| compound | space group | case | method | remark | result |
|---|---|---|---|---|---|
| intermediate in the aqueous cleavage of the Si-O bond of Si(C3H7)(OH)2-OSiH3 (a cluster model of a low-k film or a silane's monolayer) by acid hydrolysis with H3O⁺ | - | 3 further explicit waters, etchant at 1 mol/L, associative path; at this point: adduct | B3LYP-D4/C-PCM | - | Si–O distance to the leaving group 1.843 angstrom |
| clean Ru(0001) surface | - | surface Ru atom (bonded to H and 9 Ru, and to P of the adsorbate; 0.1 Å above the adsorbate-free surface's top heavy atom; one of 3 alike) beside reacted PH3 (split into P (on Ru) and 3 × H (on Ru)), adsorbed at an areal density of 0.99/nm² | RPBE ΔSCF on r²SCAN+rVV10 geometries | its lab check passed, but had no case like this; other products may be lower | BE(Ru 3d5/2) relative to the Fermi edge with single-line experimental calibration 279.76 eV; binding energy offset of the ruthenium 3d5/2 photoemission peak from the substrate's own peak -0.24 eV |
| amorphous InGaZnO4 | - | O atom (neighbours Ga at 1.86 Å (which has 5 O), Ga at 1.88 Å (4 O), In at 2.31 Å (4 O), In at 2.42 Å (6 O); 3.77 Å from the defect) at an O vacancy (charge 0; the missing O was bonded to 3 In and 1 Zn; nearest metals In at 1.7 Å, Zn at 1.7 Å, In at 2.3 Å, In at 2.6 Å and Ga at 3.6 Å) | r²SCAN with half a core hole | such values missed their lab check; a learned potential made the glass | change in oxygen K-edge X-ray absorption onset energy from that of the same atom without the defect -0.13 eV; centre-of-gravity shift of the O K-edge absorption spectrum with respect to the same atom in the defect-free cell -0.15 eV |
| the reactant complex of the gas-phase ligand exchange TaBr5 + SiH3N(CH3)2 → Ta(N(CH3)2)Br4 + SiH3Br | - | singlet | ωB97X-D3(BJ) | - | S − S(separated reactants) at 298 K and 1 bar -200.4 J/(mol K); net charge of the first reactant fragment from Hirshfeld population analysis -0.13 e |
| gas-phase reaction Ti(NH2)4 → Ti(NH2)3 + NH2 | - | - | PBE0-D3(BJ) | not checked against measurements | bond dissociation enthalpy, ΔH_298 344.7 kJ/mol; ΔS$_{rxn}$ at 298 K and 1 bar 163 J/(mol K) |
| substitutional nitrogen impurity (N_O) in amorphous In-Ga-Zn-O of composition In:Ga:Zn = 3:2:1 | - | O site, first shell in the undefected cell: 2 Ga at 1.85, 1.97 Å + 2 In at 2.25, 2.63 Å | DD-PBE0 | a learned potential made the glass; not checked against measurements, and a related check on crystals missed; one site in one model; includes a lasting rearrangement of the glass | energy change on filling the oxygen vacancy from ½N$_{2}$ (charge 0 before and -1 after, Fermi level at the conduction band edge, negative if favourable) -0.74 eV; energy change on filling the oxygen vacancy from ½N$_{2}$ (charge +2 before and -1 after, Fermi level at the conduction band edge, negative if favourable) -1.22 eV |
| clean (100) surface of TiN | - | Mo atom (bonded to 6 F, and to N of the surface) of intact adsorbed MoF6, adsorbed at an areal density of 0.86/nm² | r²SCAN+rVV10 | - | smallest bond length d(Mo–F) 1.90 angstrom; length of the longest molybdenum–fluorine bond 2.11 angstrom; r(Mo_ads–N_surf) 2.11 angstrom; height h above the top non-H atom of the adsorbate-free slab 2.1 angstrom |
| titanium carbide | Fm$\bar{3}$m | interstitial cobalt (Co$_\text{i}$) | PBEsol on r²SCAN geometries | not checked against measurements | solution energy of Co relative to bulk Co 5.61 eV |
| near-interfacial V_O in an amorphous ZrO$_{2}$/Al$_{2}$O$_{3}$ bilayer, both layers amorphous | - | 4.2 Å from interface 2 in a-Al$_{2}$O$_{3}$, coordinated by 3 Al | TASK | one site in one model; includes a wider rearrangement of the stack; a lower structure may be missing; the same calculation in HSE06 missed its lab check | effective correlation energy U for defect charge q = +1 -1.71 eV |
| α-cristobalite SiO2(101) with 4.9 single silanols per nm² | - | N atom (in C7H11HfN; bonded to 2 C and Hf; accepting an H bond from O) of the adsorbed product of the step O-Hf(C5H5)(NMe2)2* + H → O-Hf(C5H5)(NMe2)* + HNMe2 (earlier: HfCp(NMe2)3 binds at O-H and loses NMe2 as HNMe2), coverage 0.61 per nm² | HSE06 ΔSCF on r²SCAN+rVV10 geometries | not checked against measurements; the product may have lower forms | shift in N 1s core-electron binding energy (CEBE) from N coordinated to 2 C and one Hf in an isolated HfCp(NMe2)3 molecule 0.00 eV |
| the gas-phase silylation WCl5 + SiH2Cl2 → W(SiHCl2)Cl4 + HCl | - | - | transition-state theory with Eckart tunneling on ωB97M-V//ωB97X-D3(BJ) | not checked against measurements; strong spin-orbit coupling is left out | common logarithm of the high-pressure limiting rate coefficient in cm³ molecule⁻¹ s⁻¹ at 100 °C -32.7; common logarithm of the high-pressure limiting rate coefficient in cm³ molecule⁻¹ s⁻¹ at 200 °C -28.9; common logarithm of the high-pressure limiting rate coefficient in cm³ molecule⁻¹ s⁻¹ at 300 °C -26.3; common logarithm of the high-pressure limiting rate coefficient in cm³ molecule⁻¹ s⁻¹ at 400 °C -24.5 |
| c-indium oxide | - | indium-site rhodium (RhIn), energetically preferred configuration in each charge state | r2SCAN | the supercell may bias an open shell's anisotropy; not checked against measurements | algebraically smallest eigenvalue of P$_{ij}$, the elastic dipole tensor, in the +1 charge state with E$_{F}$ at the valence-band edge (positive if the crystal expands) -7.4 eV; P$_{2}$ (principal elastic dipole components ordered P$_{1}$ ≤ P$_{2}$ ≤ P$_{3}$, positive = expansive), q = +1, E$_{F}$ = E$_{VBM}$ -6.3 eV; most positive principal value of the elastic dipole tensor for charge state +1, Fermi level pinned at the VBM (positive for an expansive defect) -5.6 eV |
| GaN | P63mc | slip by 1/3[-12-10] on (10-10), between atomic planes 1.82 Å apart, under 2% tensile biaxial strain in the plane | r2SCAN | not checked against measurements | γ$_{us}$ (normal and lateral relaxation) 2606 mJ/m²; normalized displacement at the GSFE curve maximum, with sideways relaxation also allowed 0.5 |
| 3C-SiC:Te (F-43m, [Te] = 1.5×10²¹ cm⁻³, 3.12% of Si sites) | - | periodic dopant array, charge state q = 0, cell fixed to the undoped r2SCAN lattice, local symmetry -43m, no SOC | LAK on r²SCAN geometries | not checked against measurements; another form is close in energy, and other methods may prefer it | number of delocalised electrons contributed per dopant 2 |
| formation of [RuF4(H2O)2]⁻ from [RuF3(H2O)3] and F⁻ in water with release of H2O | - | - | r²SCAN-D4/SMD//B3LYP-D4 with 12 explicit outer waters | the same calculation in ωB97M-V/SMD missed its lab check; the method's mean absolute error on like measurements is 1.9 log units | base-10 logarithm of the binding constant K at 25 °C -1.7 |
| bare W(110) | - | reaction Ru(EtCp)2 → Ru(EtCp)* + EtCp* (Ru(EtCp)2 = bis(ethylcyclopentadienyl)ruthenium) at a full inhibitor layer of pyridine (bound by pyridine → C5H4N* + ½ H2; 4.7 per nm²), 1.48 nm² cell, gas at 10 Pa | transition-state theory on optB88-vdW//r²SCAN+rVV10 | not checked against measurements; from a constrained structure, not a true saddle; the final products' energy is unknown; the inhibitors move aside, over an unknown barrier; with estimated vibrations | log10 of the net rate per site in s⁻¹ at 150 °C, for this reaction in the absence of competing ones -85.2; log10 of the net rate per site in s⁻¹ at 250 °C, for this reaction in the absence of competing ones -69.3; log10 of the net rate per site in s⁻¹ at 350 °C, for this reaction in the absence of competing ones -58.4 |
| substitutional W at the In site with added H near the interface between amorphous Al$_{2}$O$_{3}$ and bixbyite In$_{2}$O$_{3}$(001) | - | 6.6 Å away from interface 1, within the bixbyite In$_{2}$O$_{3}$ | r2SCAN | one site in one model; the passivant doesn't stay bonded at the defect; this method missed its lab check | d(O-H), q = +4 0.973 angstrom; harmonic O–H stretching wavenumber in charge state +4 3585 1/cm; anharmonic O-H stretch LVM frequency, charge state +4 3365 1/cm; harmonic O-D stretching-mode wavenumber in the +4 charge state 2610 1/cm; anharmonically corrected O-D stretch wavenumber for charge state +4 2493 1/cm |
| reaction Rh(C2H4)2(Cp)* + O* → Rh(C2H4)2* + cyclo[CH(O)CHCHCHCH]* on Rh(211) | - | - | harmonic transition-state theory on RPBE//rev-vdW-DF2 | a pose with a barely broken bond is lower; the barrier may be far too high, as the path may not begin at the reactant's lowest pose; only an estimate, as no saddle converged | log10 of the reverse rate coefficient in s⁻¹ per surface site at 300 °C, for unit coverages of the reacting species -0.9 |
| Si(100) (2×1) reconstructed surface with every dimer atom capped by one Cl | - | reaction Cl* + Si2H6 → H* + SiH2(SiH3)Cl, slab cell with a surface area of 1.18 nm² | rev-vdW-DF2//r²SCAN+rVV10 | not checked against measurements | energy of the adsorbed products relative to the separated reactants 0.01 eV; reaction energy between isolated reactants and isolated products 0.02 eV; byproduct desorption energy, E$_{des}$ 0.00 eV |
| m-zirconia | - | zirconium-site arsenic (AsZr), q = +1 | r2SCAN | such values missed their lab check | oxygen 1s initial-state core-level shift (CLS) in binding energy with respect to the pristine crystal, for the one atom with the lower value among 2 inequivalent types 1.8 Å from the center of the defect 0.73 eV; O 1s BE shift vs. defect-free bulk in the initial-state approximation (single atom 1.8 Å from the defect centre, higher-valued of 2 environments at this distance) 0.80 eV; initial-state ΔBE(O 1s) w.r.t. perfect crystal (one atom at r = 1.9 Å from defect center, 3rd highest value of 3 site types at this r) 0.66 eV; O 1s BE(defective) − BE(pristine), initial state only, single atom, 2nd highest value of 3 kinds of site at 1.9 Å from the defect centre 0.72 eV; oxygen 1s initial-state core-level shift (CLS) in binding energy with respect to the pristine crystal, for the one atom with the highest value among 3 inequivalent types 1.9 Å from the center of the defect 0.81 eV; O 1s E$_{B}$(defective) − E$_{B}$(pristine) in the initial-state picture for an atom 2.1 Å from the defect centre 0.43 eV |
| gold | Fm$\bar{3}$m | Zr_Au at the (111) intrinsic stacking fault | RPBE on rescaled r²SCAN geometries (VASP) | not checked against measurements | ΔE$_{seg}$ (site adjacent to the fault plane, nearest position, negative = segregation favored) 0.034 eV; ΔE$_{seg}$ (most favorable site near the fault, negative = segregation favored) 0.002 eV |
| β-silicon nitride | P6$_{3}$/m | phosphorus–hydrogen defect pair (P$_\text{Si}$–H$_\text{i}$), charge +1, spin 1/2, about C1 symmetry, nucleus: H with 5 N at 2.41 to 2.75 Å and 3 Si at 2.66 to 2.70 Å, part of the defect and with the most spin | r²SCAN on HSE06 geometries | this charge is never the stable one | ¹H isotropic hyperfine coupling constant 1377 MHz; T(¹H) (A∥ = A$_{iso}$ + 2T) 1.13 MHz; net spin within the atom's Voronoi cell 0.795 electrons |
| zinc selenide | F$\bar{4}$3m | 1/6[11$\bar{2}$](111) slip, slip between the narrowly spaced planes (glide set), biaxial in-plane strain of +2% | LDA on r²SCAN geometries | not checked against measurements | γ$_{us}$ (normal relaxation only) 747 mJ/m²; generalized stacking fault energy (GSFE) at the end of the slip path, relaxed only normal to the fault plane 29.1 mJ/m² |
| gaseous InHEt | - | name: ethylhydridoindium | ωB97M-V//ωB97X-D3(BJ) | - | weight of In-centered 5p orbitals in the relaxed anion's excess-electron orbital 43 %; weight of In-centered 5s orbitals in the relaxed anion's excess-electron orbital 28 %; weight of C-centered 2p orbitals in the relaxed anion's excess-electron orbital 14 %; weight of H-centered 1s orbitals in the relaxed anion's excess-electron orbital 10 %; proportion of the added electron's orbital lying outside the occupied shells of the free atoms at the optimized anion geometry 4 %; RMS radius of the excess-electron orbital in the relaxed anion 2.2 angstrom |
| a Ge dangling bond (backed by three O) near the interface of GeO2 on Ge(001) | - | 3.7 Å into the amorphous GeO2 from interface 2, total charge 0, reaction: Ge-H + H2O → Ge-OH + H2 | r²SCAN + transition-state theory with a kT/h prefactor | one path at one site in one model; not checked against measurements | decadic logarithm of the forward rate constant in 1/s, corrected for zero-point energy, at 125 °C -13.0; decadic logarithm of the forward rate constant in 1/s, corrected for zero-point energy, at 400 °C -2.2 |
| BaNiSn$_{3}$ | I4mm | r2SCAN-optimized geometry | r²SCAN + spin-orbit coupling | - | ρ₀λ product along a (constant mean free path approximation) 19.2 ×10⁻¹⁶ Ω m²; ρλ along the c axis at constant λ 26.2 ×10⁻¹⁶ Ω m²; ρ×λ figure of merit (constant mean free path, from the isotropic average of the conductivity tensor) 21.1 ×10⁻¹⁶ Ω m² |
| OH-terminated amorphous HfO$_{2}$ (6.7 OH nm⁻²) | - | reaction [C4H9S]* + MoCl5 → Cl* + [C4H9S]MoCl4 at a full inhibitor layer of butanethiol (bound by BuSH + OH* → C4H9S* + H2O; 3.3 per nm²), less one molecule per cell,, 1.19 nm² supercell, gas pressure 10 Pa | transition-state theory on r²SCAN+rVV10 | not checked against measurements; from a constrained structure, not a true saddle; one patch of a glass that a learned potential made; the products lie above the transition state; with estimated vibrations | log10 of the prefactor of the reaction from the adsorbed state in s⁻¹ at 400 °C 13.2 |
| zinc-blende GeSi | F-43m | interstitial Fe, ordered model, neutral, 2 unpaired electrons, 1e20 defects/cm³ | PBEsol (partly with r²SCAN force constants) + T-matrix and Boltzmann transport | the same calculation in r2SCAN missed its lab check; leaves out scattering by the defect's spin or reorientation; from a small supercell, whose images affect the defect strongly; the real, disordered material conducts heat much less well | LTC at 300 K with a 20 nm boundary MFP 8.06 W/m-K; LTC at 300 K with a 100 nm boundary MFP 17.9 W/m-K; LTC at 300 K with a 1000 nm boundary MFP 35.6 W/m-K |
| gas-phase reaction Zr(NMe2)(OH)3 → Zr(NMe2)(OH)2 + OH | - | - | PBE0-D3(BJ) | - | reactant Zr-O distance to the leaving group 1.947 angstrom; total Mayer-Wiberg bond order to the leaving ligand 0.95; relaxed force constant of the bond that breaks 293 N/m; q$_{Bader}$(leaving ligand) in the reactant -0.68 e; D$_{e}$ (frozen fragment geometries) 540 kJ/mol |
| transition state for the gas-phase ligand-exchange reaction MoO$_{2}$Cl$_{2}$ + Al(CH$_{3}$)$_{3}$ → MoO$_{2}$(CH$_{3}$)Cl + Al(CH$_{3}$)$_{2}$Cl | - | on the singlet surface | ωB97X-D3(BJ) | - | d(Al–Cl) of the forming bond 4.31 angstrom; Mayer bond order of the forming Al-Cl bond 0.00 |
| polar orthorhombic (Pca21) ZrO2 with Mo on 12.5% of the cation sites and compensating vacancies on 6.25% of the cation sites | - | stress-free, one quasi-random Zr26Mo4O64 cell | r2SCAN | - | mean strain-clamped static permittivity, electronic plus ionic 30.0; ε$_{11}$^S (static, a = long axis) 23.0; strain-clamped static dielectric constant ε$_{bb}$ 31.8; ε$_{33}$^S (static, polar axis c) 35.3 |
| missing N atom near the interface of a SiO$_{2}$ film on GaN(1$\bar{1}$00) | - | d = 3.4 Å from interface 2 into GaN, NN: 4 Ga | HSE06 | one site in one model; a metastable level; this method missed its lab check; includes rebonding | E$_{T}$,vert(+3→+2) − E$_{V}$(GaN) 1.66 eV; relaxation energy after the vertical transition from charge +3 to +2 1.04 eV; E$_{T}$,vert(+2→+3) − E$_{V}$(GaN) -0.29 eV; relaxation energy after the vertical transition from charge +2 to +3 0.92 eV; offset ΔQ of the potential energy minima in the configuration coordinate diagram, +3/+2 4.6 amu^½ Å |